Formula	Space group	System	Method	Remark	Result
cubic HfC	Fm-3m	V_Hf–H complex, H next to 5 Hf, host C displaced off the lattice sites	r2SCAN meta-GGA	not checked against measurements; the lone vacancy reconstructs, with host C displaced off the lattice sites	binding energy of interstitial hydrogen to the vacancy excluding ZPE (positive for attraction) 2.07 eV; E_bind(H_i–vacancy) incl. ZPE (attraction positive) 2.22 eV
tetragonal TiAlN2	I41/amd	V_Ti–H complex, H next to 1 N, one Al atom moved from its own site to a site of Ti	RPBE on rescaled r²SCAN geometries	not checked against measurements; the lone vacancy reconstructs, with one Al atom moved from its own site to a site of Ti	binding energy of interstitial hydrogen to the vacancy excluding ZPE (positive for attraction) 2.01 eV; trapping energy of interstitial hydrogen at the vacancy (positive if trapping is favourable, including r2SCAN zero-point energy) 1.99 eV
hexagonal V2AlC	P63/mmc	hydrogen trapped by the vanadium vacancy, H next to 3 V, one Al atom moved from its own site to a site of V	r2SCAN meta-GGA	not checked against measurements	binding energy of interstitial hydrogen to the vacancy excluding ZPE (positive for attraction) 0.64 eV; E_bind(H_i–vacancy) incl. ZPE (attraction positive) 0.61 eV
hexagonal TiB2	P6/mmm	V_B–H complex, H next to 1 B	r²SCAN+rVV10 on rescaled r²SCAN geometries	not checked against measurements	binding energy of interstitial hydrogen to the vacancy excluding ZPE (positive for attraction) 1.74 eV; trapping energy of interstitial hydrogen at the vacancy (positive if trapping is favourable, including r2SCAN zero-point energy) 1.80 eV
trigonal Ta2C	P-3m1	V_C–H complex, H next to 6 Ta	RPBE on rescaled r²SCAN geometries	not checked against measurements	binding energy of interstitial hydrogen to the vacancy excluding ZPE (positive for attraction) 0.32 eV; trapping energy of interstitial hydrogen at the vacancy (positive if trapping is favourable, including r2SCAN zero-point energy) 0.45 eV
cubic TiN	Fm-3m	V_N–H complex, H next to 6 Ti	PBEsol on rescaled r²SCAN geometries	not checked against measurements	binding energy of interstitial hydrogen to the vacancy excluding ZPE (positive for attraction) 2.79 eV; trapping energy of interstitial hydrogen at the vacancy (positive if trapping is favourable, including r2SCAN zero-point energy) 2.88 eV
tetragonal NbAl3	I4/mmm	V_Al–H complex, the lowest of the inequivalent Al sites, H next to 2 Nb and 2 Al	PBEsol on rescaled r²SCAN geometries	not checked against measurements; it has a very soft mode at the vacancy, so its vibrations are rough	trapping energy of interstitial hydrogen at the vacancy (positive if trapping is favourable, including r2SCAN zero-point energy) 0.89 eV
Ru	P63/mmc	H trapped at a vacancy, H next to 3 Ru	r2SCAN meta-GGA	-	binding energy of interstitial hydrogen to the vacancy excluding ZPE (positive for attraction) 0.50 eV; E_bind(H_i–vacancy) incl. ZPE (attraction positive) 0.50 eV
orthorhombic TiSi2	Fddd	V_Si–H complex, H next to 1 Si and 2 Ti	RPBE on rescaled r²SCAN geometries	not checked against measurements	binding energy of interstitial hydrogen to the vacancy excluding ZPE (positive for attraction) 0.72 eV; trapping energy of interstitial hydrogen at the vacancy (positive if trapping is favourable, including r2SCAN zero-point energy) 0.75 eV
hexagonal Ti2AlC	P63/mmc	V_C–H complex, H next to 6 Ti	RPBE on rescaled r²SCAN geometries	not checked against measurements	binding energy of interstitial hydrogen to the vacancy excluding ZPE (positive for attraction) 0.40 eV; trapping energy of interstitial hydrogen at the vacancy (positive if trapping is favourable, including r2SCAN zero-point energy) 0.49 eV
Rh	Fm-3m	H trapped at a vacancy, H next to 3 Rh	r²SCAN+rVV10 on rescaled r²SCAN geometries	-	binding energy of interstitial hydrogen to the vacancy excluding ZPE (positive for attraction) 0.51 eV; trapping energy of interstitial hydrogen at the vacancy (positive if trapping is favourable, including r2SCAN zero-point energy) 0.47 eV
Mo3Al	Pm-3n	H trapped at a vacancy of Mo, H next to 3 Mo and 1 Al	r²SCAN+rVV10 on rescaled r²SCAN geometries	not checked against measurements	binding energy of interstitial hydrogen to the vacancy excluding ZPE (positive for attraction) 0.87 eV; trapping energy of interstitial hydrogen at the vacancy (positive if trapping is favourable, including r2SCAN zero-point energy) 0.90 eV